{"formula": "MnCoRhSi", "sg": "F-43m, cubic", "xc": "r²SCAN", "logarithmic derivative of the magnetic moment with respect to volume": 0.30, "bulk modulus of elasticity [GPa]": 222}
{"formula": "CdAs2", "sg": "P41212, tetragonal", "xc": "r²SCAN+rVV10", "main component Vzz of the EFG tensor at Cd [×10²¹ V/m²]": -4.27, "(Vxx − Vyy)/Vzz at the Cd site": 0.50}
{"formula": "LaNiIr", "sg": "P-6m2, hexagonal", "xc": "r²SCAN", "average Bader volume per La atom [Å^3]": 20.6, "average Bader volume per Ni atom [Å^3]": 15.8, "average Bader volume per Ir atom [Å^3]": 24.8}
{"formula": "BiSF", "sg": "P63/mmc, hexagonal", "xc": "r²SCAN", "main component Vzz of the EFG tensor at S [×10²¹ V/m²]": 2.46, "(Vxx − Vyy)/Vzz at the S site": 0.00, "modulus of the sulfur nuclear quadrupole coupling e²Qq/h [MHz]": 4.12, "highest nuclear quadrupole resonance frequency of sulfur [MHz]": 2.06}
{"formula": "HfTaMnFe", "sg": "F-43m, cubic", "xc": "r²SCAN", "remark": "metallic, and in good metals electrons carry most of the heat", "bulk modulus divided by modulus of rigidity": 1.96, "speed of sound (longitudinal) [km/s]": 5.21, "sound velocity vT (shear mode) [km/s]": 2.87, "mean acoustic wave velocity [km/s]": 3.20, "θD [K]": 389, "theoretical minimum κL [W/(m·K)]": 1.0}
{"formula": "Ca3Zn3Te2O12 garnet", "xc": "HSE06", "theoretical minimum direct band gap [eV]": 4.23, "theoretical band-gap energy (incl. SOC) [eV]": 4.24, "theoretical minimum vertical band gap in the presence of SOC [eV]": 4.24}
{"formula": "K2PbCl4", "sg": "Pbam, orthorhombic", "xc": "r²SCAN shifted to the HSE06 gap+SOC", "direct absorption onset at α = 1 μm⁻¹ [eV]": 4.15, "theoretical onset–gap separation (E_onset − E_gap) [eV]": 0.39, "direct absorption onset at α = 10 μm⁻¹ [eV]": 4.35, "direct absorption coefficient at 589 nm [per μm]": 0.00, "ideal solar cell efficiency for a 0.5 μm thick absorber with direct absorption only [%]": 0.0}
{"formula": "NiRh5Zn2B2", "sg": "P4/mbm, tetragonal", "xc": "r²SCAN", "plasma frequency [eV]": 4.15, "rms band velocity at the Fermi level [×10⁵ m/s]": 4.69, "ρλ [×10⁻¹⁶ Ω m²]": 14.8, "lowest plasma frequency ωp [eV]": 2.54, "ωp,max [eV]": 6.22, "resistivity × MFP along the best axis [×10⁻¹⁶ Ω m²]": 7.02}
{"formula": "Cm5O4(SeO3)2Br3", "sg": "C2/m, monoclinic", "xc": "r²SCAN", "average volume per atom [Å³/atom]": 18}
{"formula": "PrRuSn", "sg": "Pnma", "xc": "r²SCAN", "bulk modulus B [GPa]": 100}
{"formula": "LaFe4B4", "sg": "P42/n, tetragonal", "xc": "r²SCAN", "DOS(EF) [per eV per atom]": 0.47}
{"formula": "(H3O)Cl·H2O", "sg": "P21/c, monoclinic", "xc": "r²SCAN+rVV10", "shortest O–H bond length [angstrom]": 0.98, "shortest H–Cl bond length [angstrom]": 1.99}
{"formula": "La2AgAl", "sg": "Pmm2, orthorhombic", "xc": "r²SCAN", "E_f [eV atom⁻¹]": -0.3}
{"formula": "Ta6Mo5Si", "sg": "Immm, orthorhombic", "xc": "r²SCAN", "mean imaginary part of the interband dielectric function from 800 to 2500 nm": 47}
{"formula": "HfTi2Zn3", "sg": "P-3m1, trigonal", "xc": "r²SCAN", "ρλ along the worst axis [×10⁻¹⁶ Ω m²]": 40.8}
{"formula": "Ti3NiRu2", "sg": "P4/mmm, tetragonal", "xc": "r²SCAN", "average Bader volume per Ti atom [Å^3]": 9.5, "average Bader volume per Ni atom [Å^3]": 16.5, "average Bader volume per Ru atom [Å^3]": 19.9}